DFT results

Within HSE06@PBE, Si₂GeN₄ [P2₁/m] (shear strain of +1.2% between the [100] and [010] directions) is found to have a calculated Eg^dir of 5.131 eV.
Within GGA-PBEsol, TlGaBi2 [P4/mmm] (on the lattice of TlInBi2) is found to have a density of states within about 0.2 eV of the Fermi energy of 0.466 states/eV per atom.
Within GGA-PBE, Ga5AlN4P2 [Cm] is found to have a minimum distance from Ga to its nearest neighbors of 1.953 Å and a longest Ga–neighbour distance in the first coordination sphere of 2.323 Å.
BaSnZr2O6 [P4/mmm] (at 2 GPa) was studied in GGA-PBEsol, where its lattice constant a equals 4.146 Å, its c-axis lattice parameter equals 8.286 Å, its calculated density equals 6.231 g/cc, its average nearest-neighbour interatomic distance equals 2.237 Å, its minimum distance from Ba to its nearest neighbors equals 2.932 Å and its longest Ba–neighbour distance in the first coordination sphere equals 2.944 Å.
SnSSe [P6̄m2] (in the TiSSe lattice) was studied in PBE+D3(BJ), where its average nearest-neighbour interatomic distance equals 2.632 Å and its Sn-site bond length averaged over the 6 nearest neighbours equals 2.632 Å.
Sc4GaN5 [I4/mmm] was studied in GGA-PBE, where its elastic stiffness coefficient c33 equals 352.7 GPa, its elastic stiffness coefficient c44 equals 156.0 GPa, its Poisson's ratio from the Hill-averaged bulk and shear moduli equals 0.207, its longitudinal sound speed in the polycrystalline material equals 9.030 km s⁻¹, its transverse elastic wave velocity in the polycrystal equals 5.487 km s⁻¹ and its Debye temperature derived from elastic moduli equals 806.6 K.
HfZrTi2O8 [Pm] was studied in MACE-MPA-0+D3(BJ) (machine-learned potential), where its atomic volume equals 19 Å^3/atom.
Within GGA-PBE, Sn₃GeSe₈ [P3̄m1] is found to have a calculated band gap of 0.0 eV.
LaMn2Os2B4 [P42] was studied in GGA-PBE, where its atomic volume equals 12 Å^3/atom.
NaLaRu₂O₆ [P4/mmm] was studied in GGA-PBE, where its net magnetization equals 0.1 Bohr magnetons per atom.
BaFeF₄ [Cmc2₁] (magnetic moments reversed on every other (001) plane) was studied in PBE+rVV10L+U (remark: doubtful: it includes the strain energy of another functional's geometry), where its energy relative to the ferromagnetically initialized state equals -8.94 meV per Fe atom.
Within SCAN, PbHfO₂S [P4/mmm] (pressure: 6 GPa) is found to have a calculated Eg^dir of 1.483 eV.